compound, symmetry, system, method, E_vac − E_CBM [eV], lab value
CaZn2P2O8 (0 1 0) surface, P-1, "O termination above Zn, from the bulk band edges", DFT-HSE06, 2.45, -
arsenopyrite (FeAsS), -, "(0 1 0) surface plane, AsS termination above Fe, from the bulk band edges", DFT-HSE06, 4.35, -
trigonal GdH3 (10-11) surface, -, "2 H termination above H and Gd, from the bulk band edges", DFT-HSE06, 3.86, -
NiFeTi2Sb2 (10-11) surface, R3m, "Ni termination above Sb, from the bulk band edges", DFT-HSE06, 3.00, -
Cu2CoSiO5, C2/m, "(001) surface, ending in Cu over 2 O, from the bulk band edges", r2SCAN+U, 4.67, -
BeSiSb2 (1 0 1) surface, I-42d, "half a layer of Sb termination above Be, from the bulk band edges", DFT-HSE06, 3.64, -
As2Te2Se (01-18) surface, R-3m, "Te termination above As, from the bulk band edges", r2SCAN+rVV10, 4.41, -
LiNO3·3H2O (1 1 0) surface, Cmcm, "half a layer of Li termination above 2 O, from the bulk band edges", r2SCAN+rVV10, 3.53, -
Ag2CdSiS4, Pmn21, "(120) surface, ending in Ag over S, Cd (out of CdS), S (out of CdS) and S, from the bulk band edges", DFT-r2SCAN, 4.04, -
Ga2MgSiAs4 (1 0 2) surface, I-42m, "Ga2MgSiAs4 termination above Ga2MgSiAs4, from the bulk band edges", DFT-r2SCAN, 4.11, -
HfSr2GeO6 (0 0 1) surface, P4/mmm, "SrO termination above GeO2, from the bulk band edges", DFT-r2SCAN, 1.09, -
Zn2OSe (1 1 0) surface, I-42d, "Zn termination above OSe, from the bulk band edges", DFT-HSE06, 4.48, -
WO3 (1 0 0) surface, Pbcm, "half a layer of O termination above W, from the bulk band edges", DFT-HSE06, 6.15, WO3 (P21/c): electron affinity 6.4 eV
MgB7 (1 1 0) surface, Imma, "Mg termination above 2 B, from the bulk band edges", DFT-r2SCAN, 3.14, -
Ba2InRuO6, P-3m1, "(10-10) surface, ending in BaO (out of Ba2InRuO) over 2 O, BaInRu (out of Ba2InRuO) and O, from the bulk band edges", DFT-r2SCAN, 2.49, -
NiSi64 (1 0 0) surface, P-43m, "8 Si termination above NiSi8, from the bulk band edges", DFT-HSE06, 4.01, -
alpha-Ga2O3 (01-12) surface, -, "O termination above Ga, from the bulk band edges", DFT-r2SCAN, 3.70, Ga2O3 (C2/m): electron affinity 4 eV
La6BO6N3 (1 0 0) surface, Cmcm, "La6BO6N3 termination above La6BO6N3, from the bulk band edges", DFT-r2SCAN, 1.78, -
boron subarsenide (B6As), -, "(10-11) surface plane, As termination above B, from the bulk band edges", DFT-r2SCAN, 3.88, -
CdCu2GeSe3S (0 0 1) surface, Cm, "half a layer of Cu termination above 2 Se, from the bulk band edges", DFT-r2SCAN, 4.43, -
In3AsSe2S (0 1 0) surface, Pmn2_1, "InAs termination above InS, from the bulk band edges", DFT-HSE06, 4.11, -
MnNiLa2O6 (0 1 0) surface, P2_1/c, "2 O termination above La2NiMnO2, from the bulk band edges", DFT-HSE06, 3.81, -
Zn3La3Ge2SbO14 (10-10) surface, P321, "O termination above La, from the bulk band edges", DFT-r2SCAN, 2.53, -
SrH4P2O4 (1 1 0) surface, C2/c, "H termination above half a layer of O and P, from the bulk band edges", r2SCAN+rVV10, 1.12, -